Q: What does HSE06 give for an orthorhombic CaO3Zr(001) slab (Pnma, orthorhombic) (5.6 Å film)?
A: The calculated band gap is 4.73 eV.

Task: estimate the r2SCAN result for monoclinic ordered In0.5Ga1.5Al2N3P (Cm, monoclinic).
Answer: average distance from Ga to its 4 nearest neighbors 2.088 Å and average distance from In to its 4 nearest neighbors 2.210 Å

Q: What does HSE06 give for As substituting for Se (next to 4 Cd) in trigonal Cd3Hg3S4Se2 (P3m1, trigonal) (1 in 6)?
A: The calculated largest spacing between adjacent energy levels near the Fermi level is 0.492 eV and the calculated energy gap between occupied and unoccupied states is 0.000 eV.

Q: What does HISS give for a tetragonal N2ScY(001) slab (I41/amd, tetragonal) (11.6 Å film)?
A: The E_vac − E_VBM is 4.03 eV.

Q: What does r2SCAN give for tetragonal CaNi4Sb2 (P42/mnm, tetragonal)?
A: The N(E) within ~0.4 eV of EF is 0.847 states/eV per atom.

Q: What does PET-OMat-S (machine-learned potential) give for orthorhombic ordered Hf0.75Zr0.25TiGe (Amm2, orthorhombic)?
A: The compression modulus is 128 GPa.

Q: What does AM05 give for the (001) surface of ZrAuAl2 (Cmcm) (13.4 Å film)?
A: The WF is 3.95 eV.

Task: estimate the LDA result for an atomically thin sheet of monoclinic MoSe4Ta (Pm, monoclinic) (1 layer) (remark: doubtful: it includes the strain energy of another functional's geometry).
Answer: E_form -0.67 eV atom⁻¹

Q: What does r2SCAN give for a monoclinic Au6CrPd2(001) slab (C2/m, monoclinic) (6.1 Å film) (remark: not the ground state)?
A: The N(E) within ~0.2 eV of EF is 0.483 states/eV per atom, the electron spin polarization in an energy window around EF is 25.55 % and the maximum local spin moment is 3.716 μB.

Task: estimate the r2SCAN result for Mg substituting for Ge in trigonal Ge2Nb (P3212, trigonal) (1 in 18).
Answer: N(E) within ~0.4 eV of EF 0.325 states/eV per atom

Task: estimate the PBEsol result for tetragonal Al5CoIr4 (P4/mmm, tetragonal).
Answer: compression modulus 235 GPa

Q: What does r2SCAN give for a tetragonal AlFeGe(001) slab (P4/nmm, tetragonal) (5.5 Å film)?
A: The WF is 4.02 eV.